formula; symmetry; case; theory; remark; result
Ti2NbVO8; Immm; -; vdW-DF2; -; "theoretical widest gap near the Fermi level 1.122 eV; theoretical gap between filled and empty levels 0.000 eV"
In4Cu; P4/nbm, no. 125; (001) facet, 11.5 Å film; HSEsol; doubtful: it includes the strain energy of another functional's geometry; surface energy 0.55 J/m²
Co7Cr; Fm-3m, no. 225; Mn dopant on a Cr site, 1 in 4; r²SCAN; -; substitution energy -1.16 eV
Zn3Hf3N; Fd-3m, no. 227; Pt dopant on a Zn site (6-fold site), 1 in 12; HSE; -; density of states within about 0.4 eV of the Fermi level 0.473 states/eV per atom